First-principles data

[r2SCAN+rVV10] Nb3S2 [I4/mmm]: net magnetic moment μ = 0.00 Bohr magnetons per atom
[HSE] Cd2Si2As3P [C2, #5]: net magnetic moment μ = 0.00 Bohr magnetons per atom
[r2SCAN+D4] H2S5 [C2/c, #15]: net magnetic moment μ = 0.00 Bohr magnetons per atom
[r²SCAN] Fe12As5 [R32, #155]: net magnetic moment μ = 1.69 Bohr magnetons per atom
[r²SCAN] Fe3Zn5 [Cmmm, #65]: net magnetic moment μ = 0.91 Bohr magnetons per atom
[HSE] Sr4V4O11 [Pm, #6]: net magnetic moment μ = 0.00 Bohr magnetons per atom
[r²SCAN] Nb3Co2Si [Fd-3m, #227]: net magnetic moment μ = 0.40 Bohr magnetons per atom
[r2SCAN+rVV10] AgIr(SO4)2 [C2/m]: net magnetic moment μ = 0.00 Bohr magnetons per atom